{"compound": "Si3GeC2", "space_group": "P21", "method": "PBEsol", "remark": "doubtful: the cell and its end members may not have kept one structure", "mixing energy relative to SiGe and SiC in the Cmc21 structure [meV/atom]": -60.29}
{"compound": "Si₄GeC₃", "space_group": "P1, No. 1", "method": "SevenNet-l3i5 (machine-learned potential)", "remark": "doubtful: the cell and its end members may not have kept one structure", "mixing energy relative to SiGe and SiC in the Cmc21 structure [meV/atom]": -99.72}